| crystal | symmetry | case | functional | remark | result |
|---|---|---|---|---|---|
| SrCo2Sb2 | I4/mmm | (101) surface, 8.0 Å film | HSE06 | - | DOS within ~0.2 eV of EF 0.210 states/eV per atom; spin polarisation in the vicinity of the Fermi level 35.06 %; maximum local spin moment 1.991 μB |
| CaLi4AsP | P2/m | - | PBEsol | - | heat of formation -0.84 eV/atom |
| TaW3N4 | P-6m2 | (11-20) surface, 4.3 Å film | PET-OMat-S (machine-learned potential) | - | γ_surf 2.02 J m-2 |
| CaCo2Si2N | I4/mmm | (100) surface, 7.4 Å film | LDA | - | calculated band gap 0.00 eV |
| MoSi2-type Au2Al | I4/mmm | (100) surface, 11.7 Å film | WC | - | DOS within ~0.2 eV of EF 0.277 states/eV per atom |
| Zr3VO | Cmcm | - | PBEsol | - | heat of formation -1.06 eV/atom |
| NbCoP | P-62m | - | PET-OMat-S (machine-learned potential) | without LO-TO splitting | maximum zone-center phonon frequency (no LO-TO splitting) 392 cm^-1 |
| Sn3S4Se2 | - | neutral S(Se) defect in a sheet, 36-site supercell | HSE06 | - | calculated widest DOS gap near the Fermi level EF 2.034 eV; calculated ε(lowest unoccupied) − ε(highest occupied) 2.034 eV |